Simulation summary

formula & space group & functional & result \\
\hline
sodium barium uranium selenide Na3Ba2USe6 & C2/m, no. 12 & r2SCAN+rVV10 & Ba 5p electron count per atom (filled states) 6.0; band center ε_5p − E_VBM of occupied Ba states -12.00 eV; U 6d electron count per atom (filled states) 2.6; U 5f electron count per atom (filled states) 2.8; band center ε_5f − E_VBM of occupied U states -0.51 eV; Se 4p electron count per atom (filled states) 4.9 \\
TaMo2Cr intermetallic & P4mm, no. 99 & r²SCAN & interband ε_2 at 0.5 eV 76; interband ε_2 at 0.75 eV 44; interband ε_2 at 1 eV 40; interband ε_2 at 1.25 eV 39; interband ε_2 at 1.5 eV 32; interband ε_2 at 2 eV 28 \\
Mg4Pd5Au4 intermetallic & I4/m, no. 87 & r²SCAN & reflectivity at 450 nm 55 %; reflectivity at 550 nm 61 %; reflectivity at 633 nm 66 %; reflectivity at 650 nm 67 % \\
La2Mg4RhIr intermetallic & Amm2, no. 38 & r²SCAN & CIELAB lightness L* 78; redness (a*) -1; colour coordinate b* 1; C*_ab 1 \\
C11H12O2S2 & P21 & r2SCAN+rVV10 & formation energy -0.10 eV per atom \\
rubidium chromium iodide Rb2CrI6 & Fm-3m, no. 225 & r2SCAN+U+rVV10 & mean Bader charge on rubidium atoms 0.85 e; mean Bader charge on chromium atoms 1.25 e; mean Bader charge on iodine atoms -0.49 e \\
K3Y2AcSe6 & C2/m & r2SCAN+rVV10 & Y–Se nearest-neighbor distance 2.90 Å; Ac–Se nearest-neighbor distance 3.08 Å; K–Se nearest-neighbor distance 3.21 Å \\
Ba3Ga2 intermetallic & C2/c, no. 15 & r²SCAN & Ba 5p electron count per atom (filled states) 6.0; DOS-weighted average of E − E_F over occupied Ba 5p states -14.21 eV; Ga 4s electron count per atom (filled states) 1.5; DOS-weighted average of E − E_F over occupied Ga 4s states -5.50 eV; Ga 4p electron count per atom (filled states) 3.1; DOS-weighted average of E − E_F over occupied Ga 4p states -1.06 eV \\
titanium cobalt arsenide Ti6CoAs2 & P-62m, no. 189 & r²SCAN & mean Bader charge on titanium atoms 1.04 e; mean Bader charge on cobalt atoms -2.38 e; mean Bader charge on arsenic atoms -1.93 e \\
LaEuAu2 intermetallic & P2_1/m, no. 11 & r²SCAN & mean Bader charge on lanthanum atoms 1.48 e; mean Bader charge on europium atoms 1.29 e; mean Bader charge on gold atoms -1.38 e \\
Ag3TaSe3S & R3m & r2SCAN+rVV10 & effective hole mass parallel to the ab plane 0.85 m_0; c-axis hole effective mass 0.90 m_0 \\
calcium rhodium tin antimonide Ca2Rh4SnSb3 & P-4m2, no. 115 & r²SCAN & unscreened free-carrier plasma energy ħω_p 3.73 eV; unscreened plasma energy (minimum over polarisation directions) 2.64 eV; lowest-energy plasmon 15.42 eV; localized surface plasmon resonance quality factor −ε_1/ε_2 at 633 nm 0.48; solar absorptance α_s (opaque) 41 %; visible light transmission (VLT) through a 10 nm film 41 % \\